First-principles data

PET-MAD-S 1.6 (machine-learned potential) gives the (11-20) surface of MgZnSSe in P3m1 (6.1 Å film) an E_surf of 0.5 J m⁻².
AM05 predicts that a neutral vacancy on the C sublattice in CSi3 in No. 156 (36-atom host supercell, C-rich regime) (remark: doubtful: it includes the strain energy of another functional's geometry) has a formation enthalpy of -2.2 eV.
DFT-PBE predicts that Si substituting for Ga (site 2 of 2) in Ga2AlP3 in P3m1 (25% Si) has a calculated largest eigenvalue gap in the neighborhood of the Fermi level of 0.338 eV and a calculated E_gap (HOMO-LUMO) of 0.000 eV.
DFT-PBEsol gives ordered Pb3C2Sn0.5Ge0.5 in No. 5 a ΔH_f of 1.2 eV/atom.
DFT-PBEsol predicts that ordered In0.5Ga0.25Al0.25As in No. 8 has a unit-cell edge length a of 13.75 Å, a unit-cell parameter b of 4.153 Å, a c of 7.197 Å, a ρ_calc of 5.138 g/cc, an average nearest-neighbor distance of 2.496 Å and a β (conventional cell) of 99.94 °.
LDA (VWN) predicts that rhombohedral molybdenum disulfide has a calculated E_g (direct) of 1.771 eV.
LDA+U gives a (100) slab of ordered SrHf0.5Ti0.5O3 in No. 87 (t_film = 5.6 Å) an electron affinity of 1.4 eV.
HSE06@PBE gives a sheet of TlI in Cmcm (2 layers) an electron affinity of 2.6 eV. Experiment gives TlI (Cmcm) an electron affinity of 3 eV (p-type).
DFT (LDA) gives Bi3SbSe3Te3 in No. 6 (remark: doubtful: the gap is so narrow that the bands may be inverted) an electron effective mass m* of 0.11 m₀.
DFT-r2SCAN gives Pt on the Ru site in Al2CoRu in No. 139 (25% Pt substitution) (remark: doubtful) a D(E) averaged from about 0.4 eV below to about 0.4 eV above E_F of 0.260 states/eV per atom.
PBE0@PBE gives a (11-20) slab of ferroelectric lithium niobate in No. 161 (t_film = 5.1 Å) a valence band maximum below the vacuum level of 7.9 eV.
DFT-PBE predicts that ordered Ta0.5Nb0.5Co2 in No. 216 (remark: doubtful) has a maximum atom-resolved spin moment of 0.242 Bohr magnetons.
DFT-PBEsol predicts that InScN2 in Cm has a unit-cell edge length a of 12.46 Å, a unit-cell parameter b of 3.539 Å and a c of 8.220 Å.
DFT-PBE gives Al2B2N3P in No. 8 a ΔH_f of -0.7 eV/atom.
DFT-r2SCAN predicts that a (010) slab of ordered NbAs0.5P0.5 in No. 44 (t_film = 6.8 Å) has a work function of 4.7 eV.
DFT-PBEsol gives Ga on the Si site (site 4 of 5) in ordered Si0.5Ge0.5 in No. 8 (sublattice concentration 1/15) (remark: doubtful) a substitutional energy of 0.3 eV.
PBE+D3(BJ) predicts that ordered In0.5Ga0.5Te in No. 6 has a unit-cell edge length a of 7.262 Å, a unit-cell parameter b of 4.185 Å, a c of 8.807 Å, a ρ_calc of 5.674 g/cc, an average nearest-neighbor distance of 2.648 Å and a β (conventional cell) of 105.9 °.
DFT (LDA) gives antifluorite Mg2Sn in Fm-3m (remark: doubtful) a D(E) averaged from about 0.2 eV below to about 0.2 eV above E_F of 0.083 states/eV per atom.
DFT-PBE gives a neutral Bi-on-W antisite in WAlBi in I4mm (27-atom cell) an average displacement of first-nearest-neighbor atoms away from the defect site of 0.078 Å and a max. displacement of host atoms of 0.135 Å.
DFT-PBE gives a (010) slab of MnNaH4 in No. 65 (t_film = 13.5 Å) a work function of 4.6 eV.
PBE+D3(BJ) gives bismuth oxide in No. 167 (remark: doubtful: it includes the strain energy of another functional's geometry) a ΔH_f of -1.3 eV/atom. When Bi2O3 (P21/c) is measured, the formation enthalpy is -573.9 kJ/mol.
rVV10 predicts that Cl on the Se site (next to 3 Mo) in ordered W0.5Mo0.5Se2 in No. 187 (sublattice concentration 1/16) has a unit-cell edge length a of 3.341 Å, a c of 13.14 Å, an average of the 3 shortest interatomic distances from the doping site of 2.552 Å and a relative change in volume per atom of -0.810 %.
SevenNet-0 (machine-learned potential) gives the (100) surface of RuNbO4 in Cmmm (6.5 Å film) an E_surf of 1.0 J m⁻².
DFT-PBEsol predicts that a (10-10) film of SnCu (about 11 Å thick) (remark: doubtful) has a D(E) averaged from about 0.2 eV below to about 0.2 eV above E_F of 0.468 states/eV per atom.